Calculated properties

| Compound | Space group | Functional | Result |
|---|---|---|---|
| Cd2STe | R3m | HSE06 hybrid DFT | lowest optical phonon at the zone centre (negative if imaginary) 25.52 cm⁻¹ |
| SSiY2 | P4/mmm | GGA-PBEsol | bulk modulus 84 GPa |
| Cu5W | C2/m | EAM (force field) | lowest optical phonon at the zone centre (negative if imaginary) 45.56 cm⁻¹ |
| Cl6Cu3K2Rb | C2/m | HISS | calculated band gap 5.47 eV |
| GaRh2Ti | I4/mmm | PET-OMat-S (machine-learned potential) | bulk modulus 194 GPa |
| TiNi3Zn2 | P4/mmm | r2SCAN meta-GGA | resistivity times mean free path, ρλ (along c) 12.72 10⁻¹⁶ Ω m² |
| As3CdIn2PSi | Cm | HSE06 hybrid DFT | calculated band gap 1.16 eV |
| Mn2Ni3Y | P6/mmm | r2SCAN meta-GGA | density 6.999 g/cm³; mean distance to the nearest neighbour 2.533 Å; lattice constant a 5.138 Å; lattice constant c 3.891 Å; mean distance from the Mn site to its 6 nearest neighbours 2.446 Å |